DFT results

| crystal | symmetry | case | functional | remark | result |
|---|---|---|---|---|---|
| ZrC | Fm-3m | dissolved W, rich limits set by the pure elements or spontaneous vacancies, ignoring other compounds | RPBE on r²SCAN geometries | not checked against measurements | equilibrium interstitial diffusion activation energy Q in the Zr-rich limit, measured from its lowest-energy site 8.85 eV; equilibrium interstitial diffusion activation energy Q in the C-rich limit, measured from its lowest-energy site 9.73 eV |
| Mo₂C | Pbcn | Pt dissolved, rich limits from the elemental reference phases or the onset of spontaneous vacancy formation, neglecting secondary compound phases | RPBE on r²SCAN geometries | not checked against measurements; a lower, disordered structure isn't counted; this route is in doubt | equilibrium interstitial diffusion activation energy Q in the Mo-rich limit, measured from its lowest-energy site 4.75 eV; equilibrium interstitial diffusion activation energy Q in the C-rich limit, measured from its lowest-energy site 5.02 eV |
| Ni₃Si | Pm-3m | Co dissolved, rich limits from the elemental reference phases or the onset of spontaneous vacancy formation, neglecting secondary compound phases | optB86b-vdW on r²SCAN geometries | not checked against measurements | equilibrium interstitial diffusion activation energy Q in the Ni-rich limit, measured from its lowest-energy site 3.57 eV; equilibrium interstitial diffusion activation energy Q in the Si-rich limit, measured from its lowest-energy site 4.17 eV |
| NiSi | Pnma | Cr dissolved, rich limits from the elemental reference phases or the onset of spontaneous vacancy formation, neglecting secondary compound phases | optB86b-vdW on r²SCAN geometries | not checked against measurements | equilibrium interstitial diffusion activation energy Q in the Ni-rich limit, measured from its lowest-energy site 3.41 eV; equilibrium interstitial diffusion activation energy Q in the Si-rich limit, measured from its lowest-energy site 4.27 eV |
| WC | P-6m2 | Ir dissolved, rich limits from the elemental reference phases or the onset of spontaneous vacancy formation, neglecting secondary compound phases | PBEsol on r²SCAN geometries | not checked against measurements | equilibrium interstitial diffusion activation energy Q in the W-rich limit, measured from its lowest-energy site 10.37 eV; equilibrium interstitial diffusion activation energy Q in the C-rich limit, measured from its lowest-energy site 10.86 eV |
| Nb₂N | P-31m | Ta dissolved, rich limits from the elemental reference phases or the onset of spontaneous vacancy formation, neglecting secondary compound phases | RPBE on r²SCAN geometries | not checked against measurements; a lower, disordered structure isn't counted; this route is in doubt | equilibrium interstitial diffusion activation energy Q in the Nb-rich limit, measured from its lowest-energy site 8.33 eV; equilibrium interstitial diffusion activation energy Q in the N-rich limit, measured from its lowest-energy site 9.55 eV |
| ZrN | Fm-3m | In dissolved, rich limits from the elemental reference phases or the onset of spontaneous vacancy formation, neglecting secondary compound phases | DFT (r2SCAN) | not checked against measurements | equilibrium interstitial diffusion activation energy Q in the Zr-rich limit, measured from its lowest-energy site 10.29 eV; equilibrium interstitial diffusion activation energy Q in the N-rich limit, measured from its lowest-energy site 12.50 eV |
| ZrSi₂ | Cmcm | Nb dissolved, rich limits from the elemental reference phases or the onset of spontaneous vacancy formation, neglecting secondary compound phases | PBEsol on r²SCAN geometries | not checked against measurements | equilibrium interstitial diffusion activation energy Q in the Zr-rich limit, measured from its lowest-energy site 3.96 eV; equilibrium interstitial diffusion activation energy Q in the Si-rich limit, measured from its lowest-energy site 5.79 eV |
| MoP | P-6m2 | dissolved Be, rich limits set by the pure elements or spontaneous vacancies, ignoring other compounds | optB86b-vdW on r²SCAN geometries | not checked against measurements | equilibrium interstitial diffusion activation energy Q in the Mo-rich limit, measured from its lowest-energy site 2.99 eV; equilibrium interstitial diffusion activation energy Q in the P-rich limit, measured from its lowest-energy site 1.90 eV |
| TaN | P-62m | Sn dissolved, rich limits from the elemental reference phases or the onset of spontaneous vacancy formation, neglecting secondary compound phases | PBEsol on r²SCAN geometries | not checked against measurements; may not be converged with the cell's size; this route is in doubt | equilibrium interstitial diffusion activation energy Q in the Ta-rich limit, measured from its lowest-energy site 10.53 eV; equilibrium interstitial diffusion activation energy Q in the N-rich limit, measured from its lowest-energy site 13.22 eV |
| HfC | Fm-3m | Os dissolved, rich limits from the elemental reference phases or the onset of spontaneous vacancy formation, neglecting secondary compound phases | DFT (r2SCAN) | not checked against measurements | equilibrium interstitial diffusion activation energy Q in the Hf-rich limit, measured from its lowest-energy site 6.87 eV; equilibrium interstitial diffusion activation energy Q in the C-rich limit, measured from its lowest-energy site 8.31 eV |
| NbC | Fm-3m | Be dissolved, rich limits from the elemental reference phases or the onset of spontaneous vacancy formation, neglecting secondary compound phases | optB86b-vdW on r²SCAN geometries | not checked against measurements; this route is in doubt | equilibrium interstitial diffusion activation energy Q in the Nb-rich limit, measured from its lowest-energy site 3.50 eV; equilibrium interstitial diffusion activation energy Q in the C-rich limit, measured from its lowest-energy site 3.37 eV |
| MoSi2 | I4/mmm | dissolved Os, rich limits set by the pure elements or spontaneous vacancies, ignoring other compounds | PBEsol on r²SCAN geometries | not checked against measurements; may not be converged with the cell's size; this route is in doubt | equilibrium interstitial diffusion activation energy Q in the Mo-rich limit, measured from its lowest-energy site 7.72 eV; equilibrium interstitial diffusion activation energy Q in the Si-rich limit, measured from its lowest-energy site 9.53 eV |
| TiSi | Pnma | Rh dissolved, rich limits from the elemental reference phases or the onset of spontaneous vacancy formation, neglecting secondary compound phases | PBEsol on r²SCAN geometries | not checked against measurements | equilibrium interstitial diffusion activation energy Q in the Ti-rich limit, measured from its lowest-energy site 4.62 eV; equilibrium interstitial diffusion activation energy Q in the Si-rich limit, measured from its lowest-energy site 4.44 eV |